Calculated properties

PbO (plumbous oxide) (P4/nmm, No. 129) | r2SCAN+rVV10 | hole mass (harmonic mean over directions) 1.873 m_e